Computed values

Q: What does r²SCAN+rVV10//rev-vdW-DF2 give for the reaction W(CO)6(g) + 4 CH3CH2OH(g) → W(s) + 6 CH3CHO(g) + 2 CO2(g) (remark: this method missed its lab check, putting depositions too far uphill)?
A: The ΔE_elec of reaction is 1.17 eV, the Gibbs free energy change at 200 °C for gaseous reactants and products each at 1 bar is -1.27 eV, the Gibbs free energy change at 300 °C for gaseous reactants and products each at 1 bar is -1.70 eV and the Gibbs free energy change at 400 °C for gaseous reactants and products each at 1 bar is -2.12 eV.

Q: What does optB88-vdW//rev-vdW-DF2 give for the reaction MoCl4(g) + 4 SiH3N(CH3)2(g) → MoSi2(s) + 4 CH3NCH2(g) + 2 SiCl2(g) + 8 H2(g) (remark: this method missed its lab check, putting depositions too far uphill)?
A: The ΔE_elec of reaction is 4.81 eV, the Gibbs free energy change at 200 °C for gaseous reactants and products each at 1 bar is -1.51 eV, the Gibbs free energy change at 300 °C for gaseous reactants and products each at 1 bar is -2.61 eV and the Gibbs free energy change at 400 °C for gaseous reactants and products each at 1 bar is -3.72 eV.

Q: What does r²SCAN+rVV10//rev-vdW-DF2 give for the reaction NiCp(NO)(g) + 6/5 SiH3Cl(g) → NiSi(s) + 4/5 CpH(g) + 1/5 SiCl2(g) + CO(g) + 4/5 HCl(g) + NH3(g) (remark: this method missed its lab check, putting depositions too far uphill)?
A: The ΔE_elec of reaction is -2.09 eV, the Gibbs free energy change at 200 °C for gaseous reactants and products each at 1 bar is -3.07 eV, the Gibbs free energy change at 300 °C for gaseous reactants and products each at 1 bar is -3.30 eV and the Gibbs free energy change at 400 °C for gaseous reactants and products each at 1 bar is -3.52 eV.

Task: estimate the rev-vdW-DF2 result for the reaction Ru(CH2CHCHCH2)(PhEt)(g) + 4 CH3CH2OH(g) → Ru(s) + 4 CH3CHO(g) + 6 C2H4(g) (PhEt: ethylbenzene) (remark: this method missed its lab check, putting depositions too far uphill).
Answer: ΔE_elec of reaction 4.57 eV, Gibbs free energy change at 200 °C for gaseous reactants and products each at 1 bar -0.24 eV, Gibbs free energy change at 300 °C for gaseous reactants and products each at 1 bar -1.10 eV and Gibbs free energy change at 400 °C for gaseous reactants and products each at 1 bar -1.96 eV

Task: estimate the r²SCAN+rVV10//rev-vdW-DF2 result for the reaction 2 Ni(CH2CHCH2)2(g) + 13/2 [AlH(CH3)2]2(g) → Ni2Al3(s) + 4 Al(CH2CHCH2)(CH3)2(g) + 6 Al(CH3)3(g) + 13/2 H2(g) (remark: this method missed its lab check, putting depositions too far uphill).
Answer: ΔE_elec of reaction -0.16 eV, Gibbs free energy change at 200 °C for gaseous reactants and products each at 1 bar -5.96 eV, Gibbs free energy change at 300 °C for gaseous reactants and products each at 1 bar -7.08 eV and Gibbs free energy change at 400 °C for gaseous reactants and products each at 1 bar -8.20 eV

Task: estimate the rev-vdW-DF2 result for the reaction Cu(P(CH3)3)Cp(g) + 5/18 Al(C2H5)3(g) → Cu(s) + 5/18 Al(C2H5)2Cp(g) + 5/6 CpH(g) + P(CH3)3(g) (remark: this method missed its lab check, putting depositions too far uphill).
Answer: ΔE_elec of reaction -0.18 eV, Gibbs free energy change at 200 °C for gaseous reactants and products each at 1 bar -0.72 eV, Gibbs free energy change at 300 °C for gaseous reactants and products each at 1 bar -0.81 eV and Gibbs free energy change at 400 °C for gaseous reactants and products each at 1 bar -0.91 eV

Task: estimate the optB88-vdW//rev-vdW-DF2 result for the reaction 1/2 [RhCl(CO)2]2(g) + 1/2 H2O2(g) → Rh(s) + 2 CO(g) + 1/2 O2(g) + HCl(g) (remark: this method missed its lab check, putting depositions too far uphill).
Answer: ΔE_elec of reaction 2.38 eV, Gibbs free energy change at 200 °C for gaseous reactants and products each at 1 bar 0.51 eV, Gibbs free energy change at 300 °C for gaseous reactants and products each at 1 bar 0.17 eV and Gibbs free energy change at 400 °C for gaseous reactants and products each at 1 bar -0.16 eV

Q: What does rev-vdW-DF2 give for the reaction Ni(acac)2(g) + 4/3 Al(CH3)3(g) → Ni(s) + 4/3 Al(acac)(CH3)2(g) + 2/3 CH3C(CH2)OH(g) + 7/6 C2H4(g) + 1/3 CO2(g) (acac: acetylacetonate) (remark: this method missed its lab check, putting depositions too far uphill)?
A: The ΔE_elec of reaction is -1.96 eV, the Gibbs free energy change at 200 °C for gaseous reactants and products each at 1 bar is -2.73 eV, the Gibbs free energy change at 300 °C for gaseous reactants and products each at 1 bar is -2.88 eV and the Gibbs free energy change at 400 °C for gaseous reactants and products each at 1 bar is -3.03 eV.

Task: estimate the optB88-vdW//rev-vdW-DF2 result for the reaction Pt(acac)2(g) + 19 O3(g) → Pt(s) + 6 CO2(g) + 4 CO(g) + 19 O2(g) + 7 H2O(g) (acac: acetylacetonate) (remark: this method missed its lab check, putting depositions too far uphill).
Answer: ΔE_elec of reaction -61.38 eV, Gibbs free energy change at 200 °C for gaseous reactants and products each at 1 bar -72.78 eV, Gibbs free energy change at 300 °C for gaseous reactants and products each at 1 bar -75.14 eV and Gibbs free energy change at 400 °C for gaseous reactants and products each at 1 bar -77.45 eV

Q: What does optB88-vdW//rev-vdW-DF2 give for the reaction Co(Me-amd)2(g) + 4 SiH3Cl(g) → CoSi2(s) + 2 CH3CHNCH3(g) + 2 SiCl2(g) + 2 HCN(g) + 7 H2(g) (Me-amd: N,N'-dimethylacetamidinate) (remark: this method missed its lab check, putting depositions too far uphill)?
A: The ΔE_elec of reaction is 3.82 eV, the Gibbs free energy change at 200 °C for gaseous reactants and products each at 1 bar is -1.80 eV, the Gibbs free energy change at 300 °C for gaseous reactants and products each at 1 bar is -2.80 eV and the Gibbs free energy change at 400 °C for gaseous reactants and products each at 1 bar is -3.82 eV.

Q: What does RPBE//rev-vdW-DF2 give for the reaction 3 HfCl4(g) + 9/2 N2H4(g) → Hf3N4(s) + 3/2 N2(g) + 12 HCl(g) + 2 NH3(g) (remark: this method missed its lab check, putting depositions too far uphill)?
A: The ΔE_elec of reaction is 4.09 eV, the Gibbs free energy change at 200 °C for gaseous reactants and products each at 1 bar is -1.94 eV, the Gibbs free energy change at 300 °C for gaseous reactants and products each at 1 bar is -2.89 eV and the Gibbs free energy change at 400 °C for gaseous reactants and products each at 1 bar is -3.86 eV.

Task: estimate the rev-vdW-DF2 result for the reaction Ir(EtCp)(chd)(g) + 39/2 O3(g) → Ir(s) + C6H6(g) + 7 CO2(g) + 39/2 O2(g) + 11/2 H2O(g) (chd: 1,3-cyclohexadiene) (remark: this method missed its lab check, putting depositions too far uphill).
Answer: ΔE_elec of reaction -66.84 eV, Gibbs free energy change at 200 °C for gaseous reactants and products each at 1 bar -75.28 eV, Gibbs free energy change at 300 °C for gaseous reactants and products each at 1 bar -77.10 eV and Gibbs free energy change at 400 °C for gaseous reactants and products each at 1 bar -78.87 eV

Task: estimate the optB88-vdW//rev-vdW-DF2 result for the reaction Zr(N(CH3)2)3Cp(g) + 2 [Al(N(CH3)2)3]2(g) → ZrAl3(s) + AlCp(g) + 15 CH3NCH2(g) + 15/2 H2(g) (remark: this method missed its lab check, putting depositions too far uphill).
Answer: ΔE_elec of reaction 27.08 eV, Gibbs free energy change at 200 °C for gaseous reactants and products each at 1 bar 9.19 eV, Gibbs free energy change at 300 °C for gaseous reactants and products each at 1 bar 6.05 eV and Gibbs free energy change at 400 °C for gaseous reactants and products each at 1 bar 2.90 eV

Task: estimate the rev-vdW-DF2 result for the reaction Mo((CH3)3CN)2Cl2(g) + 3/2 CH3OH(g) → Mo(s) + 2 CH3C(CH3)NH(g) + 3/2 CO(g) + 2 CH4(g) + 2 HCl(g) (remark: this method missed its lab check, putting depositions too far uphill).
Answer: ΔE_elec of reaction 3.29 eV, Gibbs free energy change at 200 °C for gaseous reactants and products each at 1 bar -0.76 eV, Gibbs free energy change at 300 °C for gaseous reactants and products each at 1 bar -1.50 eV and Gibbs free energy change at 400 °C for gaseous reactants and products each at 1 bar -2.22 eV

Q: What does RPBE//rev-vdW-DF2 give for the reaction Co(acac)3(g) + SiH4(g) → CoSi(s) + 9/2 C2H4(g) + 6 CO(g) + 7/2 H2(g) (acac: acetylacetonate) (remark: this method missed its lab check, putting depositions too far uphill)?
A: The ΔE_elec of reaction is 6.98 eV, the Gibbs free energy change at 200 °C for gaseous reactants and products each at 1 bar is -2.92 eV, the Gibbs free energy change at 300 °C for gaseous reactants and products each at 1 bar is -4.74 eV and the Gibbs free energy change at 400 °C for gaseous reactants and products each at 1 bar is -6.54 eV.

Task: estimate the optB88-vdW//rev-vdW-DF2 result for the reaction 2 Ru(Me-amd)2(CO)2(g) + 3 SiH3N(CH3)2(g) → Ru2Si3(s) + 4 CH3NCCH2(g) + 3 CH3NCH2(g) + 4 HCN(g) + 4 CO(g) + 12 H2(g) (Me-amd: N,N'-dimethylacetamidinate) (remark: this method missed its lab check, putting depositions too far uphill).
Answer: ΔE_elec of reaction 18.96 eV, Gibbs free energy change at 200 °C for gaseous reactants and products each at 1 bar 1.54 eV, Gibbs free energy change at 300 °C for gaseous reactants and products each at 1 bar -1.48 eV and Gibbs free energy change at 400 °C for gaseous reactants and products each at 1 bar -4.52 eV